Calculations on the (010) surface of orthorhombic titanium tungsten silicide (TiWSi₄) (Amm2, No. 38) (slab thickness = 8.4 Å) with PBEsol yield a mean distance to the nearest neighbour of 2.524 Å, a distance between the film's outermost nuclei of 7.179 Å and a shortest distance between two atoms of 2.447 Å. With LDA, we obtain for the (001) surface of cubic OSZr (slab thickness = 5.6 Å) a mean distance to the nearest neighbour of 2.103 Å, a distance between the film's outermost nuclei of 4.285 Å and a shortest distance between two atoms of 1.896 Å. With PBEsol, we obtain for the (10-10) surface of CuO (P63mc) (10.6 Å film) a mean distance to the nearest neighbour of 1.879 Å, a distance between the film's outermost nuclei of 8.940 Å and a shortest distance between two atoms of 1.814 Å. With PBEsol, we obtain for the (110) surface of CuInTe2 (I-42d) (8.7 Å film) a mean distance to the nearest neighbour of 2.584 Å, a distance between the film's outermost nuclei of 7.076 Å and a shortest distance between two atoms of 2.489 Å.